Calculated properties

Compound & Space group & Case & Functional & Result \\
\hline
Ba4SrSn5O15 & P4/mmm & (001) surface, ending in BaO over SnO2, BaO, SnO2 and SrO and, on the other side, ending in SnO2 over BaO, SnO2, BaO, SnO2 and SrO & r²SCAN & averaged surface energy E_surf 1.20 J m⁻²; energy of occupied surface states above the valence band maximum 0.21 eV; energy separation of unfilled surface states below the conduction-band bottom 0.80 eV; mean direction-averaged surface stress (tensile positive) 2.2 N/m \\
ScTi2Sn & #63 & (110) slab, Sn-terminated, with Ti beneath and, on the other side, Sc-terminated, with Ti beneath & r²SCAN & averaged surface energy E_surf 1.92 J m⁻²; mean direction-averaged surface stress (tensile positive) 0.9 N/m \\
TmIr3B2 & P6/mmm & (11-21) surface, ending in TmIr2B2 over Ir and, on the other side, ending in Ir over TmIr2B2 & r²SCAN & averaged surface energy E_surf 2.04 J m⁻²; mean direction-averaged surface stress (tensile positive) 3.4 N/m \\
Ti6GaN & #148 & (10-11) slab, Ga-terminated, with Ti beneath and, on the other side, Ti-terminated, with Ti and Ti beneath & r²SCAN & averaged surface energy E_surf 2.15 J m⁻²; mean direction-averaged surface stress (tensile positive) 1.7 N/m \\
Cu2AlSe2S & #9 & (110) slab, Cu-terminated, with S beneath and, on the other side, Se-terminated, with Cu beneath & r²SCAN & averaged surface energy E_surf 0.48 J m⁻²; mean direction-averaged surface stress (tensile positive) 0.0 N/m \\
Ca2Cu3Si & #8 & (001) slab, Ca-terminated, with Cu and Cu beneath and, on the other side, Ca-terminated, with Cu and Si beneath & r²SCAN & averaged surface energy E_surf 0.70 J m⁻²; mean direction-averaged surface stress (tensile positive) 0.9 N/m \\
U2Mo3Si4 & #14 & (001) slab, Mo-terminated, with U beneath and, on the other side, U-terminated, with 2 Si beneath & r²SCAN & averaged surface energy E_surf 2.08 J m⁻²; mean direction-averaged surface stress (tensile positive) 2.4 N/m \\
YSc2InO & #123 & (100) slab, YScO-terminated, with ScIn beneath and, on the other side, ScIn-terminated, with YScO beneath & r²SCAN & averaged surface energy E_surf 1.21 J m⁻²; mean direction-averaged surface stress (tensile positive) 2.2 N/m \\